When spinel cobalt rhodite (element: O, hole: whole) is calculated with r²SCAN, with a whole hole, the first inflection of the O K edge with a whole hole is 531.0 eV, the first peak of the O K edge with a whole hole is 531.6 eV, the cross-section at the first peak of the O K edge with a whole hole is 1.825 Mb and the tallest peak of the O K edge with a whole hole is 531.6 eV.